[HSE06 hybrid DFT] Al7BN8 [Cm], K in an interstitial position (K(i)), atomically ordered alloy (remark: the guest may have taken a host atom's site): nearest-neighbor K-N distance (charge state 0) = 2.39 Å